Within r2SCAN, a (103) slab of Zr<sub>5</sub>Ge<sub>3</sub>O<sub>16</sub> in I-4 is found to have an E<sub>surf</sub> of 1.36 J m⁻². A (010) slab of ThTaN<sub>3</sub> in Pnma was studied in r2SCAN, where its E<sub>surf</sub> equals 1.46 J m⁻².